Computed values

B2 AuCd (Pm-3m), +2.4% biaxial strain in the (001) plane by PET-MAD-S 1.6 (machine-learned potential) (remark: without LO-TO splitting) -> highest Γ-point phonon frequency 116 1/cm
gamma titanium aluminide by EAM (force field) (remark: without LO-TO splitting) -> highest Γ-point phonon frequency 411 1/cm
BaSi (Cmcm), at 1 GPa by PBEsol (remark: without LO-TO splitting) -> highest Γ-point phonon frequency 357 1/cm
ordered Ir2Ge0.5Si0.5 (R-3m, rhombohedral) by PET-OMat-S (machine-learned potential) (remark: without LO-TO splitting) -> highest Γ-point phonon frequency 374 1/cm
CuAu-ordered GaSb0.5As0.5 (P-4m2, tetragonal), +0.75% isotropic strain within the (100) plane by PET-OMAD-S+D3(BJ) (machine-learned potential) (remark: without LO-TO splitting) -> highest Γ-point phonon frequency 246 1/cm
B2 rhodium aluminide by PBE (remark: without LO-TO splitting) -> highest Γ-point phonon frequency 275 1/cm
HgPbSe2 (P3m1, trigonal) by PBE+D3 (remark: without LO-TO splitting) -> highest Γ-point phonon frequency 183 1/cm
MgZr (P-6m2, hexagonal) by r2SCAN (remark: without LO-TO splitting) -> highest Γ-point phonon frequency 234 1/cm
AlGa3In2P6 (P3m1, trigonal) by PBEsol (remark: without LO-TO splitting) -> highest Γ-point phonon frequency 443 1/cm
LuAgNb4O12 (P-1) by PET-MAD-S 1.6 (machine-learned potential) (remark: without LO-TO splitting) -> highest Γ-point phonon frequency 954 1/cm
CuAu-ordered GaAlN2 (P-4m2), +1.5% biaxial strain in the (110) plane by PBEsol (remark: without LO-TO splitting) -> highest Γ-point phonon frequency 680 1/cm
magnesium germanium nitride (MgGeN2) (R3m, rhombohedral), +0.75% isotropic strain within the (0001) plane by PBEsol (remark: without LO-TO splitting) -> highest Γ-point phonon frequency 812 1/cm
PtSiZr (F-43m, cubic), -1% isotropic strain within the (001) plane by PBE (remark: without LO-TO splitting) -> highest Γ-point phonon frequency 266 1/cm
RbKCl2 (P4/mmm), +1.5% uniaxial strain along [100], other dimensions held by PBE (remark: without LO-TO splitting) -> highest Γ-point phonon frequency 133 1/cm
C3GeTa4 (P-43m, cubic) by PET-OMAD-S (machine-learned potential) (remark: without LO-TO splitting) -> highest Γ-point phonon frequency 683 1/cm
zirconium diselenide (ZrSe2) (Fm-3m, cubic) by PET-OMAD-S (machine-learned potential) (remark: without LO-TO splitting) -> highest Γ-point phonon frequency 155 1/cm